formula, symmetry, theory, result
Ag₃In₈La₃, Immm, r²SCAN, average Bader volume per La atom 24.9 Å3; average Bader volume per Ag atom 21.6 Å3; average Bader volume per In atom 26.4 Å3
La₁₃Sc₃, Amm2, r²SCAN, average Bader volume per La atom 37.3 Å3; average Bader volume per Sc atom 28.9 Å3
Mg3SnN, Pm-3m, r²SCAN, average Bader volume per Mg atom 5.8 Å3; average Bader volume per Sn atom 44.6 Å3; average Bader volume per N atom 20.7 Å3
N₃PZr, C2/c, r²SCAN, average Bader volume per Zr atom 10.6 Å3; average Bader volume per P atom 3.5 Å3; average Bader volume per N atom 13.7 Å3
BaCu2SiSe3S, P1, r2SCAN+rVV10, average Bader volume per Ba atom 27.1 Å3; average Bader volume per Cu atom 16.2 Å3; average Bader volume per Si atom 7.6 Å3; average Bader volume per Se atom 31.3 Å3; average Bader volume per S atom 30.3 Å3
layered lithium chromite, -, r2SCAN+U, average Bader volume per Li atom 2.9 Å3; average Bader volume per Cr atom 7.5 Å3; average Bader volume per O atom 12.3 Å3
WMn2, P63/mmc, r²SCAN, average Bader volume per W atom 16.9 Å3; average Bader volume per Mn atom 11.3 Å3
Au₂Zn, I4/mmm, r²SCAN, average Bader volume per Au atom 18.9 Å3; average Bader volume per Zn atom 10.9 Å3
F₄MgNi, I4₁md, r2SCAN+U, average Bader volume per Mg atom 4.5 Å3; average Bader volume per Ni atom 8.8 Å3; average Bader volume per F atom 13.2 Å3
Y4Mg, R-3m, r²SCAN, average Bader volume per Y atom 30.7 Å3; average Bader volume per Mg atom 33.1 Å3
Br₂I₂MnNa₂, Cmmm, r2SCAN+U+rVV10, average Bader volume per Na atom 9.6 Å3; average Bader volume per Mn atom 13.3 Å3; average Bader volume per I atom 49.1 Å3; average Bader volume per Br atom 40.6 Å3
CuMg₃O₄, Pm3̄m, r²SCAN, average Bader volume per Cu atom 8.7 Å3; average Bader volume per Mg atom 4.4 Å3; average Bader volume per O atom 13.0 Å3
HfZn₂Zr, P4/mmm, r²SCAN, average Bader volume per Hf atom 16.7 Å3; average Bader volume per Zr atom 16.9 Å3; average Bader volume per Zn atom 19.2 Å3
Mg₁₁Ni₄Sn₉, Cmmm, r²SCAN, average Bader volume per Mg atom 7.0 Å3; average Bader volume per Ni atom 23.7 Å3; average Bader volume per Sn atom 35.0 Å3
Ca3FeRhO6, R-3c, r2SCAN+U, average Bader volume per Ca atom 11.4 Å3; average Bader volume per Fe atom 8.8 Å3; average Bader volume per Rh atom 10.9 Å3; average Bader volume per O atom 12.7 Å3
Al₂AuTi₃, P4/mmm, r²SCAN, average Bader volume per Ti atom 12.4 Å3; average Bader volume per Au atom 22.1 Å3; average Bader volume per Al atom 19.5 Å3